According to rev-vdW-DF2, an Ir_V center in D022 Pt3V in I4/mmm (x_Ir = 20%) has an electronic density of states near the Fermi level (within about 0.4 eV) of 0.950 states/eV per atom, a spin polarisation in the vicinity of the Fermi level of 10.11 %, a total magnetic moment per cell of 1.234 μB and a maximum site-projected spin moment of 0.352 μB.
According to DFT (PBEsol), a Ni_Co center in full-Heusler GaCo2V (1 out of 16) has an electronic density of states near the Fermi level (within about 0.4 eV) of 0.780 states/eV per atom, a spin polarisation in the vicinity of the Fermi level of 30.43 %, a total magnetic moment per cell of 15.87 μB and a maximum site-projected spin moment of 0.961 μB.
At the HSE06 hybrid DFT level, a neutral Al_i center in Al3AgLa3Ge2 in P31m (cell size N_atoms = 27) shows an electronic density of states near the Fermi level (within about 0.4 eV) of 0.378 states/eV per atom.
At the DFT (PBEsol) level, Heusler TiPd2Al in Fm-3m shows an electronic density of states near the Fermi level (within about 0.4 eV) of 0.759 states/eV per atom.